Simulation summary

cubic Laves phase TiCo2, substitutional niobium on the cobalt site, 1 in 16
functional: r²SCAN+rVV10
D(E) averaged from about 0.4 eV below to about 0.4 eV above EF: 1.284 states/eV per atom

TaCoSi (F-43m, No. 216), substitutional vanadium on the tantalum site, 1 in 8
functional: DFT-HSE06
calculated largest gap near EF: 1.777 eV
calculated HOMO-LUMO energy gap ΔEHL: 1.777 eV